Simulation summary

RuRh [P-6m2]; r²SCAN; C13: 190.3 GPa; C33: 593.6 GPa; C44: 111.2 GPa; ν (Hill average): 0.295; longitudinal wave speed c_L in a polycrystal: 6.422 km s⁻¹; polycrystalline shear wave velocity: 3.464 km s⁻¹
Ag2SeI4 [I4/m]; optB88-vdW; C13: 9.66 GPa; C33: 30.52 GPa; C44: 5.88 GPa; ν (Hill average): 0.296; longitudinal wave speed c_L in a polycrystal: 2.222 km s⁻¹; polycrystalline shear wave velocity: 1.196 km s⁻¹